Computed values

Task: estimate the r²SCAN result for a chemically disordered alloy of Zr$_x$Hf$_{1-x}$VSi (x = 0.75) [P4/nmm, no. 129].
Answer: mean absolute spin magnetic moment within V atomic spheres 0.30 μ_B